Simulation summary

Compound, Case, Functional, Remark, Result
perovskite CaTiO3 with 4 Ca replaced by Sr and 4 Ti by Hf in a supercell of 8 formula units, "one special quasirandom structure, stress-free, space group P1", r²SCAN+rVV10, not checked against measurements, effective coordination number of Sr 9.4; maximum atomic displacement of Sr relative to its ideal position 0.22 Å; mean titanium–ligand distance 1.946 Å; shortest Ti–ligand distance 1.814 Å; effective coordination number of Ti 5.4; maximum atomic displacement of Ti relative to its ideal position 0.20 Å
"strontium-doped Hf0.5Zr0.5O2 in the polar Pca2_1 phase, Sr on 3.12% of cation sites with compensating V_O on 1.56% of O sites", "in-plane cell vectors of the polar phase's (001) plane scaled by -1% biaxial strain, own orientation of lowest energy, one special quasi-random Zr16Hf15SrO63 cell", r²SCAN+rVV10, -, effective coordination number of Sr 6.3; mean Sr bond length 2.432 Å; effective coordination number of Hf 6.7; mean Hf bond length 2.121 Å; effective coordination number of Zr 6.6; mean Zr bond length 2.136 Å